Computed values

| formula | symmetry | case | functional | remark | result |
|---|---|---|---|---|---|
| otherwise adsorbate-free InP(110) surface | - | reaction In(CH3)2* → InCH3* + CH3(g) (desorption of a radical) at a surface P atom, 1.47 nm² cell | HSE06-D3(BJ)//r²SCAN+rVV10 | not checked against measurements; includes a rearrangement of the surface | desorption energy, ΔE<sub>des</sub> 2.44 eV |
| bond-breaking step HCOOH* → CHOH* + oxygen adatom on molybdenum (321) with a preadsorbed N(CH<sub>3</sub>)<sub>2</sub> density of 3.6 nm⁻² | - | 1.11 nm² cell | optB88-vdW//rev-vdW-DF2 | the same calculation in rev-vdW-DF2 missed its lab check on clean surfaces' barriers; any barrier to entering the layer is left out | saddle-point energy with respect to the gaseous reactant -1.06 eV |
| a free-standing (111) film of 5 cation layers cut from polar orthorhombic (Pca21) HfO2 | - | polar axis c, with 1 × (O replaced by 2 Cl) on each face per 45 Å² cell | r²SCAN+rVV10 | not checked against measurements; it may have no barrier to the lower form; only metastable | E<sub>vac</sub>(P+ face) − E<sub>vac</sub>(P− face) -2.05 eV; ΔIP vs. bare film (bulk VBM reference, mean of both surfaces) 0.77 eV |
| SiO2 on Si3N4 | - | Si atom (bonded to 3 O at 1.65 to 1.70 Å and 1 Si at 2.36 Å; 1.3 Å from the defect's centre; 1.5 Å into the amorphous SiO2 from the interface) at an O vacancy (charge -2; 0.4 Å into the amorphous SiO2 from the interface) in a stack | PBEsol ΔSCF on HSE06 geometries | atoms' shifts narrowly missed their lab check; one small model of the interface; the carrier is trapped on other atoms nearby; the frozen core made Si's shifts 12% too large in test molecules | Si 2p CLS vs. the same atom with the defect absent -2.33 eV; initial-state contribution to the Si 2p core-level shift relative to the same atom without the defect -1.60 eV; Si 2p chemical shift due to final-state effects, relative to the same atom in the defect-free system -0.73 eV |
| α-quartz SiO<sub>2</sub> | - | Zr–vacancy defect pair (ZrSi–VO), net spin 1 μB at charge +1 and 0 μB at charge 0 | DD-r²SCAN | one charge is never the lowest (negative U); such values missed their lab check | vertical emission energy for radiative capture of an electron by the defect in charge state +1 4.48 eV; vertical optical ionization energy, electron to the conduction band, initial charge state 0 7.66 eV; vertical emission energy for recombination of a valence band hole with the defect in charge state 0 2.92 eV; Franck-Condon photoionization energy for hole release from charge +1 6.10 eV |
| dissociation of adsorbed SiH<sub>3</sub>N(CH<sub>3</sub>)<sub>2</sub> into adsorbed N(CH<sub>3</sub>)<sub>2</sub> and SiH<sub>3</sub> on the Si-terminated (112) surface of tetragonal WSi<sub>2</sub> carrying 4.8 CH<sub>3</sub> per nm² | - | 1.24 nm² cell | harmonic transition-state theory on optB88-vdW//rev-vdW-DF2 | the same calculation in rev-vdW-DF2 missed its lab check on clean surfaces' barriers; the layer rearranges into a higher form than its reference, and a lower one may exist; may be too fast, as any rise to the separated fragments isn't counted | decadic logarithm of the forward rate coefficient in s⁻¹ at 200 °C -1.6; decadic logarithm of the forward rate coefficient in s⁻¹ at 300 °C 0.4; decadic logarithm of the forward rate coefficient in s⁻¹ at 400 °C 1.9; log10(s<sub>r</sub>) at 300 °C, with s<sub>r</sub> the reactive sticking coefficient without blocking by the layer -12.7 |
| gaseous Hf(SMe)4 | - | name: tetrakis(methanethiolato)hafnium | G0W0@ωB97X-D3(BJ)//ωB97X-D3(BJ) | not checked against measurements | binding energy of the occupied level numbered 1 from the HOMO, degenerate sets counted once 9.0 eV; binding energy of the occupied level numbered 2 from the HOMO, degenerate sets counted once 9.4 eV; binding energy of the occupied level numbered 3 from the HOMO, degenerate sets counted once 10.1 eV; binding energy of the occupied level numbered 4 from the HOMO, degenerate sets counted once 10.4 eV; binding energy of the occupied level numbered 5 from the HOMO, degenerate sets counted once 12.7 eV; binding energy of the occupied level numbered 6 from the HOMO, degenerate sets counted once 15.1 eV |
| alpha-Al<sub>2</sub>O<sub>3</sub> | - | Tc replacing Al (TcAl), net spin 1 μB at charge +3 and 2 μB at charge +2 | HSE06 | such energies were too low in their lab check | vertical emission energy for radiative capture of an electron by the defect in charge state +3 6.72 eV; Franck-Condon photoionization energy for hole release from charge +3 1.40 eV |
| parallel bilayer of boron phosphide in Ab Ab stacking | - | sites lettered from the bottom, anions in capitals | optB86b-vdW | not checked against measurements | energy relative to Ab Bc stacking 55.16 meV per unit cell; distance from the top atomic plane of the lower layer to the bottom atomic plane of the upper layer 4.072 angstrom |
| interstitial O atom in the vicinity of the a-Al<sub>2</sub>O<sub>3</sub>/a-InGaZnO<sub>4</sub> interface | - | 4.1 Å into the amorphous InGaZnO4 from interface 2, bonded to 1 Ga + 1 O + 1 Zn at charge 0, bonded to 1 Al + 2 In + 1 Zn at charge -2 | HSE06 | one site in one model | total spin moment in charge state 0 0.00 Bohr magnetons; nearest-neighbour distance of the O atom (O–O), q = 0 1.465 angstrom; IAO charge on the oxygen atom (q = 0) -0.54 e |
| rutile-type TiO<sub>2</sub>(110) fluorinated to 5.2 terminal F and 5.2 bridging F per square nanometer | - | etch step *TiF + *O + HF(g) + H2O(g) → *TiF-F + *O-H + H2O(g) (HF splitting its H-F bond over TiF and O, with H2O as the proton's relay), 1.15 nm² cell | r²SCAN+rVV10 | not checked against measurements; a higher saddle may lie on the way; sensitive to the slab's thickness; the saddle covers only a later part of the step; the surface is metastable, as it has a lower form | reaction barrier with respect to the adsorbed reactant 0.82 eV; apparent activation barrier relative to the separated reactants -0.06 eV |
| water-induced splitting of the Si–N linkage of SiF<sub>3</sub>-N(SiH<sub>3</sub>)<sub>2</sub> (a molecular model of silicon nitride) in aqueous media | - | 1 further explicit water, in pure water, associative path | DLPNO-CCSD(T)/CBS//B3LYP-D4 plus ωB97M-V/SMD solvation | this method missed its lab check | ΔG(separated reactants → reactant complex) at 25 °C 28.0 kJ mol⁻¹; G(first intermediate, adduct) − G(separated reactants) at 25 °C 30.6 kJ mol⁻¹; Gibbs free energy of TS2 (2 H transfers) relative to the separated reactants at 25 °C 77.2 kJ mol⁻¹; Gibbs energy ΔG of the 2nd intermediate (addition complex) relative to the infinitely separated reactants at 25 °C 10.4 kJ mol⁻¹; ΔG(separated reactants → Si-N cleavage TS3) at 25 °C 17.4 kJ mol⁻¹; Gibbs energy ΔG of the post-reactive complex relative to the reactants at infinite separation (25 °C) -3.6 kJ mol⁻¹ |
| In-Ga-Zn oxide (amorphous, 1:3:6 metal atomic ratio) | - | O atom (bonded to 1 Ga and 3 Zn; 3.11 Å from the defect) at an O vacancy with one H 4.0 Å away (charge -1; as H on metal; the missing O was bonded to 2 Ga and 2 Zn; the metals nearest to the vacant site are Ga at 1.3 Å, Zn at 1.8 Å, Zn at 2.0 Å, Zn at 3.1 Å and Ga at 3.6 Å) | r2SCAN | such values missed their lab check; a learned potential made the glass; metals trap two of the electrons, and in HSE06 such forms are almost never as stable as charge +1; includes a lasting rearrangement of the glass | ¹⁷O quadrupolar coupling constant C_Q 2.32 MHz; EFG asymmetry parameter η 0.76 |
| bare RuAl(110) | - | ordered monolayer of the alkyne C14H26 (R-C≡CH → RCC* + ½ H2, R = dodecyl) | r²SCAN+rVV10 on rev-vdW-DF2 geometries | this kind of calculation missed its lab check; r2SCAN+rVV10's magnetism here may be an artefact | packing density with the lowest energy per molecule among 3.19, 3.99 and 5.32 3.99 molecules/nm² |
| 4H-SiC | P6<sub>3</sub>mc | As–Mg defect pair (AsSi–MgSi), 4H polytype, charge 0, spin 1/2, on the quasi-cubic site of Si and the quasi-cubic site of Si, about C1 symmetry, nucleus: Si with 4 C at 1.87 to 1.89 Å, 1.87 Å from the atom with the most spin | HSE06 | the isotropic part lacks core polarization | ²⁹Si Fermi contact term 28.5 MHz; silicon-29 dipolar hyperfine coupling constant (A∥ − A<sub>iso</sub>)/2 0.48 MHz |
| wurtzite AlN | P63mc | interstitial O, net spin 1 μB at charge -1 and 0 μB at charge -2, in a metastable form at charge -1 | HISS | one charge is never the lowest (negative U) | mass-weighted atomic displacement between the relaxed -1 and -2 charge states 2.53 amu^½ Å; maximum displacement of any atom between the q = -1 and q = -2 geometries 0.38 angstrom |